[SevenNet-l3i5 (machine-learned potential)] 1:2 ordered perovskite Nb2MgBa3O9: lowest q = 0 optical phonon frequency ν_opt (minus sign if imaginary) = 89.51 1/cm
[GGA-PBEsol] GaInAs2 (space group P3m1): lowest q = 0 optical phonon frequency ν_opt (minus sign if imaginary) = 43.31 1/cm
[MACE-MPA-0 (machine-learned potential)] Pb2ScBiO6 (space group P4/mmm): lowest q = 0 optical phonon frequency ν_opt (minus sign if imaginary) = -114.1 1/cm
[PET-OMat-S (machine-learned potential)] CrCdF4 (space group I4/mcm): lowest q = 0 optical phonon frequency ν_opt (minus sign if imaginary) = 72.75 1/cm
[PET-MAD-S 1.6 (machine-learned potential)] In2GaPSb2 (space group C2/m): lowest q = 0 optical phonon frequency ν_opt (minus sign if imaginary) = -162.3 1/cm
[MACE-MPA-0 (machine-learned potential)] Cu4LaLiGe4 (space group P4mm): lowest q = 0 optical phonon frequency ν_opt (minus sign if imaginary) = 42.48 1/cm
[PET-MAD-S 1.6 (machine-learned potential)] CdMgSe2 (space group P3m1): lowest q = 0 optical phonon frequency ν_opt (minus sign if imaginary) = 51.12 1/cm
[GGA-PBEsol] NbP (space group I41md): lowest q = 0 optical phonon frequency ν_opt (minus sign if imaginary) = 184.0 1/cm
[GGA-PBEsol] TiSiC2 (space group P3m1), uniaxial ε_[0001] = +1%, ε⊥ = 0: lowest q = 0 optical phonon frequency ν_opt (minus sign if imaginary) = 197.6 1/cm
[GGA-PBEsol] MgZnO2 (space group P3m1): lowest q = 0 optical phonon frequency ν_opt (minus sign if imaginary) = 130.8 1/cm, direction-averaged optical dielectric constant = 3.806, polarization-averaged long-wavelength refractive index = 1.951
[SevenNet-l3i5 (machine-learned potential)] SnGeO4 (space group Cmmm), under 5 GPa: lowest q = 0 optical phonon frequency ν_opt (minus sign if imaginary) = 104.5 1/cm
[PBE+D3(BJ)] β-GaS (space group P6_3/mmc): lowest q = 0 optical phonon frequency ν_opt (minus sign if imaginary) = 22.96 1/cm
[MACE-MPA-0 (machine-learned potential)] Sn2GeSiSe8 (space group Cmm2): lowest q = 0 optical phonon frequency ν_opt (minus sign if imaginary) = -74.51 1/cm
[r2SCAN+D3(BJ)] W2SeTe3 (space group P3m1), under 4.5 GPa: lowest q = 0 optical phonon frequency ν_opt (minus sign if imaginary) = 33.27 1/cm
[PET-OMat-S (machine-learned potential)] Si3Ge2Sn (space group P3m1), under biaxial strain of +3.6% in the (0001) plane, other dimensions fixed: lowest q = 0 optical phonon frequency ν_opt (minus sign if imaginary) = 55.03 1/cm
[GGA-PBEsol] ferroelectric NaNO2: lowest q = 0 optical phonon frequency ν_opt (minus sign if imaginary) = 128.7 1/cm, direction-averaged optical dielectric constant = 2.280, polarization-averaged long-wavelength refractive index = 1.510; vs experimental value: refractive index = 1.651 (at 589 nm, greatest principal value)